DFT results

Compound; Case; Theory; Remark; Result
substrate-free alpha-Ga₂O₃ film (R3̄c corundum) with (011̄2) orientation and 8 layers of cations; HF adsorbed on both surfaces at 1 per 27 Å² each, indexed to lattice parameters 5.0, 5.0 and 13.4 Å; r2SCAN+rVV10; not checked against measurements; "mean surface M–(μ_3-OH) distance 2.07 angstrom; Bader group charge averaged over surface OH species with 3-fold cation coordination -0.63 e"
free-standing (1̄01) slab of monoclinic (P21/c) Hf₀.₅Zr₀.₅O₂ with 8 cation layers; Hf and Zr on alternating planes, each surface covered with 4 H₂O per 35 Å² cell; r2SCAN+rVV10; not checked against measurements; "mean surface M–(μ_3-OH) distance 2.28 angstrom; Bader group charge averaged over surface OH species with 3-fold cation coordination -0.70 e; average Bader charge of surface H₂O not bonded to any cation 0.01 e; average M–H₂O bond length for surface H₂O coordinated to 1 cation 2.22 angstrom; mean QTAIM charge of surface H₂O with 1 nearest-neighbour cation -0.01 e"
a free-standing (-101) film of 8 cation layers cut from monoclinic (P21/c) HfO2; with 3 H2O taken up on each face per 35 Å² cell; r2SCAN+rVV10; "not checked against measurements; sensitive to the arrangement of H"; "average cation–OH bond length for OH coordinated to 3 cations on the higher-vacuum-level face 2.22 angstrom; average Bader charge of OH bonded to 3 cations on the surface with the higher vacuum level -0.68 e; mean bond distance of H₂O attached to 1 cation on the side with the higher vacuum level 2.24 angstrom; average partial charge (Bader) on H₂O attached to 1 cation on the face where the vacuum level is higher -0.01 e"
unsupported 5-cation-layer (111) slab cleaved from ferroelectric o-ZrO₂ (Pca21); c-axis polarization, 4 HF added to each side of the slab, in-plane cell area 46 Å²; r2SCAN+rVV10; not checked against measurements; "mean metal–OH distance for OH bonded to 3 metal atoms at the positive polar face 2.29 angstrom; average Bader charge of OH coordinated to 3 cations on the positively polarized surface -0.68 e; mean bond length ⟨d⟩ between H₂O and its 1 cation neighbour on the face with positive bound charge 2.33 angstrom; average Bader charge q_B of H₂O attached to 1 cation on the positively polarised face 0.05 e"